{"formula": "LaIr2Al2", "sg": "P4/nmm", "xc": "MS-B86bl", "remark": "doubtful: it includes the strain energy of another functional's geometry", "formation energy per atom [eV/atom]": -0.85}
{"formula": "tetragonal TaRuCu2", "sg": "I4/mmm", "case": "Ni dopant on a Ru site (NiRu), 1/9 substitution", "xc": "DFT (r2SCAN)", "electronic density of states near the Fermi level (within about 0.4 eV) [states/eV per atom]": 0.364}